Simulation summary

AuSr2AsO6 (space group C2/m), -0.75% (010) biaxial strain / mBJ (remark: doubtful) / directional harmonic mean hole mass ⟨1/mh*⟩⁻¹ 3.117 m_e
HfPbS3 (space group R-3) / vdW-DF2 (remark: doubtful: it includes the strain energy of another functional's geometry) / formation energy per atom -1.35 eV atom⁻¹